First-principles data

* CaSiF6 in R-3: RPA@r2SCAN formation energy -3.7 eV per atom; vs experiment: CaSiF6 (tetragonal): formation enthalpy = -2824 kJ/mol, or -3.659 eV/atom (298.15 K)
* orthorhombic Sc2SbTe in No. 59: r2SCAN+D3(BJ)-ATM formation energy -1.3 eV per atom
* tetragonal Ir4Rh4Zn4MgAl3 in No. 111: r²SCAN formation energy -0.7 eV per atom
* cubic KVN2 in No. 227: PET-MAD-S 1.6+D3(BJ) (machine-learned potential) formation energy -1.0 eV per atom
* monoclinic Mg3ZnSe3Te in No. 6: MACE-MPA-0 (machine-learned potential) formation energy -1.0 eV per atom
* rhombohedral PbIn2SnO6 in No. 148: GGA-PBEsol formation energy -1.5 eV per atom
* Rb2TiBr5 in P4/mmm: GGA-PBEsol formation energy -1.6 eV per atom
* trigonal Sn4S4Se3Te in No. 156: rev-vdW-DF2 formation energy -0.4 eV per atom
* orthorhombic MgHg2SSe2 in No. 36: GGA-PBEsol formation energy -0.6 eV per atom
* Cs3SnSb3 in Cm: LAK (remark: doubtful: it includes the strain energy of another functional's geometry) formation energy -0.5 eV per atom
* orthorhombic Cu2SnS2Te in No. 44: rVV10 (remark: doubtful: it includes the strain energy of another functional's geometry) formation energy -0.3 eV per atom
* monoclinic Rb2SrSn2Se4 in No. 12: GGA-PBEsol formation energy -1.1 eV per atom
* Hf2AlC MAX phase: r²SCAN formation energy -0.8 eV per atom
* monoclinic AuTlCl4 in No. 12: DFT-LDA (remark: doubtful: it includes the strain energy of another functional's geometry) formation energy -0.7 eV per atom
* monoclinic TaMo in No. 12: vdW-DF formation energy -0.2 eV per atom
* monoclinic indium arsenate (InAsO4) in No. 14: GGA-PBEsol formation energy -1.4 eV per atom; vs experiment: InAsO4 (phase not stated): formation enthalpy = -233.8 kcal/mol, or -1.69 eV/atom (298 K)